First-principles data

MgO, Zr-on-Mg substitution, charge 0, spin 1, about D4h symmetry, nucleus: Mg with 6 O at 2.10 to 2.13 Å, 3.0 Å from the atom with the most spin, mean of 8 alike
functional: HSE06
remark: the isotropic part lacks core polarization
²⁵Mg principal hyperfine coupling constant of smallest magnitude: 0.13 MHz
²⁵Mg principal hyperfine coupling constant of intermediate magnitude: 0.73 MHz
largest-magnitude ²⁵Mg A-tensor eigenvalue: 0.75 MHz